orthorhombic TlMnCl<sub>3</sub> (thallium manganese trichloride) (space group Pnma) by r2SCAN+U+rVV10 and HSE06 => static dielectric constant 12.1
γ-anhydrous calcium sulfate (space group P6<sub>4</sub>22) by DFT (r2SCAN) => static dielectric constant 6.0 [experimental value: CaSO4 (anhydrite, Cmcm): static permittivity = 6.5 (at MHz frequencies)]
BaTiGe3O9 (space group P-6c2) by DFT (r2SCAN) => static dielectric constant 12.7
orthorhombic Ba<sub>3</sub>SrTe<sub>4</sub> (space group Cmmm) by r2SCAN and r2SCAN+rVV10 => static dielectric constant 11.1